First-principles data

According to r²SCAN+rVV10, Ba2Sr2BiSbTe in Pmc21, #26 has a shear modulus of 13 GPa and a Young's modulus of 35 GPa.
According to DFT-r2SCAN, Co4Zn5 in I4/mmm, #139 has a shear modulus of 57 GPa and a Young's modulus of 150 GPa.
At the r²SCAN+D4 level, BiSe2 in C2/m, #12 shows a shear modulus of 8 GPa and a Young's modulus of 21 GPa.
According to DFT-r2SCAN, LuCoC in P4/mmm, #123 has a shear modulus of 83 GPa and a Young's modulus of 209 GPa.
According to DFT-PBEsol, rock-salt TiN has a shear modulus of 202 GPa and a Young's modulus of 497 GPa. Experimentally, it has a shear modulus of 192 GPa (cubic) and a Young's modulus of 350 GPa.
At the r²SCAN+rVV10 level, V2O5 in C2/c, #15 shows a shear modulus of 26 GPa and a Young's modulus of 62 GPa.
According to r²SCAN+U, Ba2NiSeO6 in R-3m, #166 has a shear modulus of 62 GPa and a Young's modulus of 158 GPa.
According to r²SCAN+U, V2O3 in P-1, #2 has a shear modulus of 75 GPa and a Young's modulus of 199 GPa. Measurements on V2O3 (α-Al2O3 type (trigonal), R-3c) find a shear modulus of 81.2 GPa (single crystal, 298 K, Hill average, ultrasonic pulse).
At the DFT-PBEsol level, Cr2TiNb16VO14 in P4/mmm, #123 shows a shear modulus of 109 GPa and a Young's modulus of 285 GPa.
At the DFT-r2SCAN level, LiBH4 in P42/n, #86 shows a shear modulus of 7 GPa and a Young's modulus of 19 GPa.
According to DFT-r2SCAN, NaAgSe in P4/nmm, #129 has a shear modulus of 19 GPa and a Young's modulus of 49 GPa.
At the DFT-r2SCAN level, ScTi2VRu8Ge3As in P4/mmm, #123 shows a shear modulus of 124 GPa and a Young's modulus of 316 GPa.
At the r²SCAN+U level, Gd2CuO4 in I4/mmm, #139 shows a shear modulus of 70 GPa and a Young's modulus of 182 GPa.
According to DFT-r2SCAN, TaMoCo4ZnGa in P4/mmm has a shear modulus of 103 GPa and a Young's modulus of 266 GPa.
At the r²SCAN+U level, LiCoRuO4 in P4122, #91 shows a shear modulus of 55 GPa and a Young's modulus of 144 GPa.
At the DFT-r2SCAN level, RuO(OH) in Pmn21, #31 shows a shear modulus of 85 GPa and a Young's modulus of 223 GPa.